Calculated properties

| Formula | System | Method | Remark | Result |
|---|---|---|---|---|
| Ru_2 cluster on Si(100)-(2×1) with F on both dimer atoms, one apiece | lowest form found, including any reaction with the surface | HSE06+D3(BJ)//r²SCAN+rVV10 | the same calculation in r2SCAN+rVV10 missed its lab check; an atom lies within the surface; it reacts with the surface, and a lower structure may well be missing; the program warned about an electronic state | binding energy per atom against isolated adatoms (positive if bound) 0.32 eV; binding energy per atom against free atoms (positive if bound) 4.70 eV |
| a 6-atom Al cluster on bare TiN(111), ending in Ti | lowest form found, unreacted with the surface | PBEsol | the same calculation in r2SCAN+rVV10 missed its lab check; a larger cell may hold a lower, longer shape; the slab's magnetism may be an artefact | binding energy per atom against isolated adatoms (positive if bound) 0.64 eV; energy per atom relative to the bulk metal -0.69 eV; binding energy per atom against free atoms (positive if bound) 4.50 eV; energy to split into adsorbed clusters of 4 and 2 atoms 1.62 eV; energy to split into adsorbed clusters of 3 and 3 atoms 1.20 eV |
| adsorbed Bi cluster of size n = 4 on Ru(0001) | lowest form found, unreacted with the surface | PBEsol | the same calculation in r2SCAN+rVV10 missed its lab check; a larger cell may hold a lower, longer shape | binding energy per atom against isolated adatoms (positive if bound) 0.06 eV; energy to detach one atom as an isolated adatom 0.02 eV; binding energy per atom against free atoms (positive if bound) 4.63 eV; energy to split into adsorbed clusters of 2 and 2 atoms 0.02 eV |
| Pd_6 cluster on the bare (0001) surface of θ-TaN with Ta as the outermost layer | lowest form found, unreacted with the surface | PBEsol | the same calculation in r2SCAN+rVV10 missed its lab check; a larger cell may hold a lower, longer shape | binding energy per atom against isolated adatoms (positive if bound) 0.06 eV; energy to detach one atom as an isolated adatom 0.11 eV; energy per atom relative to the bulk metal -1.04 eV; binding energy per atom against free atoms (positive if bound) 5.48 eV; energy to split into adsorbed clusters of 4 and 2 atoms 0.19 eV; energy to split into adsorbed clusters of 3 and 3 atoms 0.15 eV |